Computed values

Crystal	Symmetry	Method	Remark	Net moment [μB per atom]
Co4Ni3Rh9Al8	Pmma	r²SCAN	the magnetic order is undecided	0.43
tetragonal Zn2Os2Mn4C	P4/mmm, No. 123	r²SCAN	-	1.45
Nb2VSe8S	P21/m	r2SCAN+D4	-	0.00
tetragonal MgNaSb	P4/nmm, No. 129	HSEsol	-	0.00
triclinic ScPt2CuO6	P-1, No. 2	r²SCAN	-	0.01
orthorhombic WSc2N4	Pmma, No. 51	r²SCAN	-	0.00
hexagonal RuTiTeO7	P63mc, No. 186	r2SCAN+rVV10	-	0.00
tetragonal BVO (BiVO4)	P4/nbm, No. 125	r²SCAN	-	0.00
monoclinic CrBi2SbS6	P21/m, No. 11	r2SCAN+rVV10	-	0.00
trigonal CoMn6Nb4Si	P-3m1, No. 164	GGA-PBEsol	-	0.00
tetragonal In2WO7	P4/nmm, No. 129	r2SCAN+rVV10	-	0.00
tetragonal V3As2O9	P4bm, No. 100	r2SCAN+U	the magnetic order is undecided	0.07
orthorhombic NpTl2O6	Pbcn, No. 60	r²SCAN	the magnetic order is undecided	0.00
cubic GaSc3O6	Ia-3, No. 206	r2SCAN+U	-	0.00
orthorhombic Zn3Ti2Si	Fmmm, No. 69	r²SCAN	the magnetic order is undecided	0.00
NdPd3H4	P-421m	r2SCAN+rVV10	4f moments left out	0.00
Sc5C3As	Cmcm	r²SCAN	the magnetic order is undecided	0.11
CrAgGe2	C2/m	r²SCAN	the magnetic order is undecided	0.00
IrWSe5	P21	r2SCAN+rVV10	the magnetic order is undecided	0.01
orthorhombic ReMo7V4N16	Pmm2, No. 25	GGA-PBEsol	-	0.00
tetragonal Cd2MgAs2	P42/nmc, No. 137	r2SCAN+rVV10	-	0.00
cubic Al2MnLi	Fm-3m, No. 225	r²SCAN	the magnetic order is undecided	0.84
bixbyite titanium(III) oxide	-	r2SCANh	-	0.40
triclinic ZrCu3O5	P-1, No. 2	r2SCAN+U	-	0.00